a free-standing (-101) film of 8 cation layers cut from monoclinic (P21/c) Hf0.5Zr0.5O2, Hf and Zr in alternate planes, with 1 HCl taken up on each face per 35 Å² cell by r2SCAN+rVV10 (remark: not checked against measurements) -> surface stress along the 5.21 Å cell edge (tensile positive) 0.50 N/m, surface stress component perpendicular to the 5.21 Å axis (positive in tension) 2.43 N/m, absolute in-plane shear surface stress parallel to the 5.21 Å cell edge 0.01 N/m